DFT results

Task: estimate the sX-LDA result for trigonal TlCdCrF6 (space group #149).
Answer: computed band gap 4.9 eV

Q: What does r²SCAN give for Cd5S2Se3 (space group I4/mmm) (-3.6% uniaxial strain along [001]) (remark: doubtful: the gap is so narrow that the bands may be crossed or inverted)?
A: The computed band gap is 0.1 eV.

Q: What does HSE give for InNbO4 (space group P2/c) (+1.6% uniaxial strain along [100], other dimensions held)?
A: The computed band gap is 4.7 eV.

Task: estimate the MS-PBEl result for monoclinic Hf2TiSe6 (space group #12).
Answer: computed band gap 0.2 eV